Calculated properties

the reaction N2O* → N2* + O* on Rh(111) precovered with 1.9 (MeCp) per nm², 1.57 nm² cell | optB88-vdW//rev-vdW-DF2 (remark: the same calculation in rev-vdW-DF2 missed its lab check on clean surfaces' barriers) | activation barrier relative to the adsorbed reactant 0.07 eV | E_TS − E(separately adsorbed products) 2.40 eV | E_a,app (from the gas-phase reactant) -0.85 eV
hexagonal La2O3(0001) hydroxylated to 10.0 OH groups/nm², surface O atom (bonded to H and 2 La, and to Ti of the adsorbate; 0.1 Å above the adsorbate-free surface's top heavy atom) beside the adsorbed product of the step O-Ti(NMe2)3* + H2O → O-Ti(NMe2)2(OH)* + HNMe2 (earlier: Ti(NMe2)4 binds at O-H and loses NMe2 as HNMe2), areal coverage of 0.83 per square nanometer | r2SCAN ΔSCF on r2SCAN+rVV10 geometries (remark: its lab check passed, but had no case like this; one of several forms of this termination; the surface is metastable, as it has a lower form; the substrate's O line converged slowly; the product may have lower forms; a little less sure, as it converged slowly) | ΔBE(O 1s) vs. the substrate peak 2.61 eV | ΔBE_final(O 1s) vs. substrate peak 1.24 eV
5-layer WSe2 stack with stacking sequence AbA CaC BcB CaC AcA from bottom to top, bottom-up stacking notation, uppercase anions | optB86b-vdW (remark: not checked against measurements; sensitive to the choice of valence shells) | interlayer binding energy per interface 24.98 meV/Å²
pristine rutile SnO2(110) after substitution of 2 F for each of 3.1 O/nm², removal of one surface atom as SnF4(g), 1.29 nm² surface cell | r2SCAN+rVV10 (remark: not checked against measurements; an upper bound; sensitive to the slab's thickness) | minimum removal energy over the sites sampled, any ligands coming from the surface 6.71 eV
TiAl (P4/mmm, no. 123), L1₀, uniaxial compressive stress along [110], all other stress components zero | DFT-r2SCAN | Ti–Ti distance for the most elongated neighbor pair under 10% compressive strain 2.842 Å | Ti–Ti distance for the most elongated neighbor pair under 12% compressive strain 2.841 Å
one Cd atom on free-standing monolayer 1H-MoSe2 with a vacancy of one Mo and three of its Se neighbours (cut from the upper face), at the transition state for passing through | r2SCAN+rVV10 | z (mid-plane of the sheet = 0) -0.46 Å | q_Bader(Cd) 0.49 e | site-projected moment of Cd (Hirshfeld scheme) 0.00 μ_B | total magnetic moment 0.0 μ_B | shortest cadmium–selenium distance 2.53 Å | shortest cadmium–molybdenum distance 3.04 Å
a free-standing (100) film of 8 cation layers cut from rock salt (Fm-3m) GaN, 2×2 cell, with 2 HF taken up on each face per 36 Å² cell | r2SCAN+rVV10 (remark: not checked against measurements; the film left that phase as it relaxed, and what it became depends on the search) | interlayer relaxation between cation layers 1 and 2 relative to the bulk (numbered from the surface, averaged over both faces) 30.0 % | interlayer relaxation between cation layers 2 and 3 relative to the bulk (numbered from the surface, averaged over both faces) 28.5 % | interlayer relaxation between cation layers 3 and 4 relative to the bulk (numbered from the surface, averaged over both faces) 28.2 % | interlayer relaxation between cation layers 4 and 5 relative to the bulk (numbered from the surface, averaged over both faces) 28.2 %
ZrSiO4 (I4_1/amd, no. 141), O-site vacancy paired with La on the Zr site (V_{O}–La_{Zr}), charge +2, spin 1/2, about C1 symmetry, nucleus: O with 1 Si at 1.60 Å, 1 Zr at 2.15 Å and 1 La at 2.44 Å, 2.43 Å from the atom with the most spin | r2SCAN on HSE06 geometries (remark: the defect's images may have set the spin's place) | electric quadrupole interaction constant eQV_zz/h of O-17 3.45 MHz | Voronoi spin population of the atom 0.104 electrons
gaseous Rh(MeCp)(cod), name: (1,5-cyclooctadiene)(methylcyclopentadienyl)rhodium | binary-encounter-Bethe (BEB) theory on G0W0 levels//ωB97X-D3(BJ) (remark: not checked against measurements) | k_iz (Maxwellian, T_e = 2 eV) 2.6e-15 m³/s | k_iz (Maxwellian, T_e = 3 eV) 1.5e-14 m³/s | k_iz (Maxwellian, T_e = 5 eV) 7.8e-14 m³/s | k_iz (Maxwellian, T_e = 10 eV) 3.5e-13 m³/s
fluorine-modified germanium (100) (starting surface: clean, p(2×2) asymmetric dimers, amount added: 12.5 atoms/nm²), recoil ejection of GeF from the surface, kick away from the surface along its normal, on GeF as a whole, 2 Ge-Ge and 2 Ge-F anchoring bonds, Ge 1.73 Å below the topmost atom, 1.28 nm² cell, 0 K | r2SCAN molecular dynamics (remark: this method missed its lab check on differences between elements' cohesive energies; the threshold for a recoil of one of its atoms alone could be quite different) | recoil energy at the ejection threshold 5.46 eV | recoil threshold in units of the frozen-atom removal energy 1.06
gas-phase protolysis RuCp2 + HBr → RuCpBr + CpH | ωB97M-V//ωB97X-D3(BJ) (remark: this method missed its lab check on transition metals' reaction enthalpies) | molar reaction enthalpy Δ_rH at T = 298 K 181.5 kJ mol⁻¹ | Δ_rG(100 °C, 1 bar) 151.9 kJ mol⁻¹ | Δ_rG(200 °C, 1 bar) 144.6 kJ mol⁻¹ | Δ_rG(300 °C, 1 bar) 137.5 kJ mol⁻¹ | Δ_rG(400 °C, 1 bar) 130.7 kJ mol⁻¹
MoOBr3 adsorbed on Si-terminated Mo5Si3(110) | detailed balance with unit sticking on r2SCAN+rVV10//rev-vdW-DF2 (remark: the same calculation in rev-vdW-DF2 missed its lab check on binding energies) | lg(k_des/s⁻¹) at T = 200 °C -20.0 | lg(k_des/s⁻¹) at T = 300 °C -13.1 | lg(k_des/s⁻¹) at T = 400 °C -8.3
amorphous In-Ga-Zn-O (In:Ga:Zn = 1:1:4), O atom (bonded to 1 In, 1 Ga and 1 Zn; 2.86 Å from the defect) at an O vacancy holding one H (charge -1; as H on metal; the missing O was bonded to 1 In and 3 Zn; nearest metals Zn at 1.7 Å, Zn at 1.9 Å, Zn at 2.0 Å, In at 2.4 Å and Zn at 3.6 Å) | DFT-r2SCAN (remark: such values missed their lab check; a learned potential made the glass; it may ionize in a larger cell; metals trap two of the electrons, and in HSE06 such forms are almost never as stable as charge +1; includes a lasting rearrangement of the glass) | ¹⁷O NMR quadrupolar coupling parameter C_Q 4.65 MHz | η_Q 0.41
In on Si's site with added H near the interface of pseudomorphic Si0.75Ge0.25 on Si(001), depth in Si = 3.4 Å, relative to interface 1 | DFT-HSE06 (remark: one site in one model; not checked against measurements) | final-minus-initial energy of the passivation reaction, exchanging atoms with molecular H2, at E_F = E_v + E_g/2 of Si0.75Ge0.25 0.60 eV
amorphous In-Zn oxide (In:Zn = 1:1), O atom (bonded to 1 In and 3 Zn at 2.02 to 2.23 Å), defect-free, quenched sample 6 | DFT-r2SCAN (remark: such values missed their lab check; a learned potential made the glass) | ¹⁷O NMR quadrupolar coupling parameter C_Q 3.17 MHz | η_Q 0.76
bare rutile TiO2(110), ordered monolayer of the thiol C6H5F9S (R-SH → RS* + H*, R = 1H,1H,2H,2H-perfluorohexyl, H* on a surface anion), 3.49 molecules per nm², 2 per cell | rev-vdW-DF2 (remark: this kind of calculation missed its lab check; sensitive to the slab's thickness; such tilts were far too large; protons moved, so the layer isn't quite the equation's product) | average chain tilt angle with respect to the surface normal 17.5 °
interstitial H near the interface of orthorhombic Hf0.5Zr0.5O2(100) on amorphous SiO2, 2.3 Å into the orthorhombic Hf0.5Zr0.5O2 from interface 1, bonded to 1 O at charge +1, bonded to 1 Si at charge -1 | DFT-HSE06 (remark: one site in one model; the H stays a proton, with its electrons on the stack's own atoms) | net spin moment of the cell at charge 0 1 μ_B | nearest-neighbor distance of the H atom, to O, charge state 0 0.972 Å | IAO charge on the hydrogen atom (q = 0) 0.35 e | highest Hirshfeld atomic spin density, on Zr, q = 0 0.57 μ_B
a free-standing (101) film of 8 cation layers cut from polar orthorhombic (Pca21) Hf0.5Zr0.5O2, polar axis c, Hf and Zr in alternate planes, with 1 × (O replaced by N on the positive face and O replaced by F on the negative face) per 37 Å² cell | r2SCAN+rVV10 (remark: not checked against measurements; the bare film is only metastable) | energy change from the bare film (per pair of charges put on the faces, taking up HF and NH3 and giving off H2O, negative if favorable) -0.226 eV | ionisation energy change ΔIE from the bare film (bulk band-edge reference, two-face average) 0.46 eV
alpha-quartz SiO2 (P3_221, no. 154), P on the Si site paired with Hf on the Si site (P_{Si}–Hf_{Si}), charge 0, spin 1/2, about C1 symmetry, nucleus: Si with 4 O at 1.61 to 1.62 Å, 3.04 Å from the atom with the most spin | DFT-HSE06 (remark: this charge is never the stable one) | Voronoi spin population of the atom 0.013 electrons | s contribution to the site's PAW-sphere spin magnetisation 0.004 electrons | p-orbital spin population in the atom's PAW sphere 0.006 electrons | atomic d spin population ρ_d (PAW sphere) 0.004 electrons
amorphous ternary oxide containing indium and gallium in a mole ratio of 1 to 5, Ga atom (bonded to 4 O; 3.77 Å from the defect) at an O vacancy (charge +2; the missing O was bonded to 3 Ga; nearest metals Ga at 1.7 Å, Ga at 2.1 Å, Ga at 2.2 Å, Ga at 2.5 Å and Ga at 3.3 Å) | HSE06 on r2SCAN geometries (remark: such values missed their lab check; a learned potential made the glass) | C_Q(⁷¹Ga) -12.7 MHz
gaseous Ga(acac), name: (acetylacetonato)gallium | binary-encounter-Bethe (BEB) theory on G0W0 levels//ωB97X-D3(BJ) (remark: not checked against measurements) | electron impact energy at maximum σ_ion 79 eV
interstitial H near the interface of GeO2 on Ge(110), 1.8 Å into the amorphous GeO2 from interface 2, bonded to 1 O at charge +1, bonded to 1 O at charge -1 | TASK (remark: one site in one model; the H stays a proton, with its electrons on the stack's own atoms; its depth differs with its charge; the same calculation in HSE06 missed its lab check) | U_eff (q = 0) -0.26 eV
amorphous Ga-Zn oxide (Ga:Zn = 1:1), Ga atom (bonded to 4 O at 1.84 to 1.89 Å), defect-free, quenched sample 6 | DFT-r2SCAN (remark: such values missed their lab check; a learned potential made the glass; the sign means little, as η is near 1) | C_Q(⁷¹Ga) 12.2 MHz | η_Q 0.99
InHCl2 + H2 → InH2Cl + HCl (gas-phase protonolysis) | PBE0-D3(BJ)//ωB97X-D3(BJ) | molar reaction enthalpy Δ_rH at T = 298 K 93.5 kJ mol⁻¹
amorphous ternary oxide containing indium and gallium in a mole ratio of 2 to 1, Ga atom (neighbours O at 1.84, 1.88, 1.98 and 2.04 Å; H at 1.77 Å; nearest metal In at 3.30 Å; 1.77 Å from the defect) at an O vacancy holding one H (charge +1; as H on metal; the missing O was bonded to 1 In and 2 Ga; nearest metals Ga at 1.8 Å, Ga at 2.0 Å, In at 2.6 Å, In at 3.3 Å and In at 3.3 Å) | DFT-r2SCAN (remark: such values missed their lab check; a learned potential made the glass) | C_Q(⁷¹Ga) 11.7 MHz | η_Q 0.65
α-Al2O3 (R-3c), N on O's site, net spin 1 μB at charge +2 and 0 μB at charge +1 | DFT-HSE06 (remark: the spin is unsure; such values missed their lab check) | reorganisation energy λ for q = +2, starting at the q = +1 equilibrium geometry 1.62 eV | electron–phonon coupling strength (Huang–Rhys factor) in charge state +2, from the geometry of charge state +1 23 | effective mode energy in charge state +2, one-dimensional +2/+1 configuration coordinate 63 meV | reorganisation energy λ for q = +1, starting at the q = +2 equilibrium geometry 1.83 eV | electron–phonon coupling strength (Huang–Rhys factor) in charge state +1, from the geometry of charge state +2 26 | effective mode energy in charge state +1, one-dimensional +2/+1 configuration coordinate 63 meV
Ge replacing Si near the interface of an amorphous SiO2 layer on amorphous InGaZnO4, 0.9 Å into the amorphous SiO2 from interface 2, at a site bonded to 4 O, Fermi level at the VBM of amorphous InGaZnO4, against Ge and Si | HISS (remark: one site in one model; not checked against measurements) | defect formation energy in charge state 0 3.63 eV
zinc-blende AlAs, Cr on the Al site (Cr_{Al}), within the relaxation time approximation at 300 K, 1 × 10^20 defects per cm^3, each with charge -1 and 4 unpaired electrons, no scattering by free carriers | r2SCAN + T-matrix and Boltzmann transport (remark: this method missed its lab check on dopants that give free carriers; the defect's scattering is probably a little low; leaves out scattering by the defect's spin or reorientation) | ν at 50% cumulative κ_L 2.9 THz | cutoff phonon mean free path for 50% accumulation of κ_lat 60 nm
amorphous In-Ga-Zn-O (In:Ga:Zn = 2:1:2), O atom (neighbours Zn at 1.97 Å (which has 4 O), In at 2.04 Å (6 O), In at 2.09 Å (5 O)), no defects, quench #6 | r2SCAN ΔSCF (remark: not checked against measurements; a learned potential made the glass) | O 1s binding energy relative to the average for oxygen in the defect-free film -0.74 eV
TaSi2 (P6_222, no. 180), Rh impurity, chemical potentials bounded by the elemental phases or spontaneous vacancy formation, competing compounds not considered | DFT-r2SCAN (remark: this method missed its lab check; this route is in doubt) | equilibrium activation energy for diffusion by the Ta vacancy mechanism, relative to its most stable site (Ta-rich limit) 9.78 eV | activation energy for Ta-vacancy-mediated diffusion at equilibrium under Si-rich conditions, referenced to the most stable site 7.31 eV
gas-phase dissociation NbPhF4⁻ → NbF4 + Ph⁻ | ωB97M-V//ωB97X-D3(BJ) (remark: not checked against measurements) | E_diss at 0 K 3.61 eV
4H-SiC (P6_3mc, no. 186), Ti on the Si site paired with Cl on the C site (Ti_{Si}–Cl_{C}), 4H polytype, charge +1, spin 1, on the quasi-cubic site of C and the quasi-cubic site of Si, about Cs symmetry, nucleus: Si with 4 C at 1.88 to 1.90 Å, 5.68 Å from the atom with the most spin | PBEsol on HSE06 geometries (remark: the ground state is unsure) | Voronoi spin population of the atom 0.020 electrons